Calculated properties

According to HSE06, Ba6BiP3 (P21/m, no. 11) has a least vertical distance from the electrons' band to the next, near its edge, in HSE06, up to 5 eV of 0.01 eV. According to HSE06, ordered In0.25Al0.75Sb (P-43m, no. 215) has a least vertical distance from the electrons' band to the next, near its edge, in HSE06, up to 5 eV of 0.22 eV. At the HSE06 level, Mg2ZnS3 (Cc) shows a least vertical distance from the electrons' band to the next, near its edge, in HSE06, up to 5 eV of 1.24 eV. According to HSE06, SrGeS3 (P21/c, no. 14) has a least vertical distance from the electrons' band to the next, near its edge, in HSE06, up to 5 eV of 0.06 eV. According to HSE06, ordered Mg0.5Zn0.5Se (I-42d, no. 122) has a least vertical distance from the electrons' band to the next, near its edge, in HSE06, up to 5 eV of 0.93 eV. At the HSE06 level, ZnIn2GeN4 (I-42m) shows a least vertical distance from the electrons' band to the next, near its edge, in HSE06, up to 5 eV of 2.84 eV.